At the GAM level, NaGeCl3 (space group R3c) shows a formation energy per atom of -1.27 eV per atom.
At the PET-OMAD-S (machine-learned potential) level, Ga6PAs5 (space group C222) shows a formation energy per atom of -0.32 eV per atom.
At the HSE level, KNaYScTe4 (space group P2/m) shows a formation energy per atom of -1.49 eV per atom.
At the DFT-LDA level, In2AlAs3 (space group Cm) (remark: doubtful: it includes the strain energy of another functional's geometry) shows a formation energy per atom of -0.08 eV per atom.
According to GGA-PBEsol, AgPdSc2 (space group Fm-3m) has a formation energy per atom of -0.59 eV per atom.
At the RPA@r2SCAN level, VTa5 (space group P-3m1) shows a formation energy per atom of 0.04 eV per atom.